Simulation summary

* HfO2 [Pca21], interstitial H, charge -1, C1 symmetry, local vibrational mode: the highest of 3: HSE06 at r2SCAN's lattice harmonic wavenumber (96-site cell, one k-point) 1589 cm-1
* ZnCu2Zr [Fm-3m, No. 225], r2SCAN-optimized geometry: r2SCAN with spin–orbit coupling + Boltzmann transport with a constant mean free path (remark: the same calculation in r2SCAN missed its lab check) apparent carrier density from the size of the mean Hall coefficient at 295 K 1.81 ×10²² cm⁻³, Hall mobility at 295 K per nm of mean free path 2.28 cm²/(V s)
* decomposition of adsorbed CHNH2 to adsorbed NH2 and adsorbed CH on the Ru(10-11) surface: harmonic transition-state theory on r2SCAN+rVV10//rev-vdW-DF2 (remark: the same calculation in rev-vdW-DF2 missed its lab check on barriers) log10 of the forward rate constant in s⁻¹ (200 °C) 4.7, log10 of the forward rate constant in s⁻¹ (300 °C) 6.2, log10 of the forward rate constant in s⁻¹ (400 °C) 7.3, log10 of the backward rate constant in s⁻¹ (300 °C, per site at unit coverages) -7.0
* gas-phase dissociation GeH2(OMe)2 → GeH2(OMe) + OCH3: B2GP-PLYP-D3(BJ)//ωB97X-D3(BJ) (remark: not checked against measurements) bond dissociation energy at 0 K 3.93 eV
* freestanding (110)-oriented ZrO2 thin film 8 cation layers thick, cut from the ferroelectric orthorhombic Pca2_1 phase, bulk P along [001], 2 surface oxygen per face per 37 Å² cell replaced, each by 2 fluorine atoms: one-shot HSE06 on r2SCAN+rVV10 orbitals and geometries (remark: not checked against measurements; the k-mesh can miss a band edge) electron affinity (from the bulk band edge, mean of both faces) 4.63 eV
* AlTi2N [P63/mmc, No. 194], one H atom captured by the Al monovacancy, H adjacent to 3 Ti, relative to the defect-free crystal and gas-phase H2, pure Al as reservoir for the removed Al: PBEsol on rescaled r2SCAN geometries (remark: not checked against measurements) solution energy (without zero-point energy) 1.98 eV, solution energy (with zero-point energy from r2SCAN) 2.06 eV
* non-crystalline In–Ga–Zn oxide with [In]:[Ga]:[Zn] = 1:3:2, Zn atom (bonded to 4 O at 1.92 to 2.11 Å), sample 2, generated by quenching, no defect introduced: r2SCAN with semicore states (remark: such values missed their lab check; a learned potential made the glass) quadrupole coupling C_Q of ⁶⁷Zn 29.1 MHz
* monoclinic Ga2O3, N interstitial (N_i), charge +1, spin 1, about Cs symmetry, nucleus: O with 4 Ga at 1.89 to 2.10 Å, 2.81 Å from the atom with the most spin, mean of 2 alike: PBEsol on HSE06 geometries isotropic ¹⁷O hyperfine coupling a -5.32 MHz, axial ¹⁷O hyperfine coupling b (A∥ = a + 2b) -2.64 MHz, quadrupole coupling eQVzz/h of ¹⁷O -2.60 MHz, net spin on the atom (in its Voronoi cell) 0.032 electrons